First-principles data

Calculations on Si–Si bond cleavage in the silicon cluster model Si(SiH3)2F-SiH3 by HF2⁻ in the presence of NH4⁺ in aqueous solution (associative reaction path, 1 M etchant as a preformed complex, 3 added explicit waters) with ωB97M-V/SMD//B3LYP-D4 (remark: this method missed its lab check) yield a ΔGRC relative to isolated reactants (T = 25 °C) of 14.0 kJ mol⁻¹, a Gibbs free energy of the intermediate (adduct) relative to the separated reactants at 25 °C of 18.4 kJ mol⁻¹, a TS2 free energy relative to the sum of the isolated reactants (Si-Si breaking, transfer of 2 H, T = 25 °C) of 86.3 kJ mol⁻¹ and a Gibbs free energy of the product complex relative to the separated reactants at 25 °C of -96.7 kJ mol⁻¹.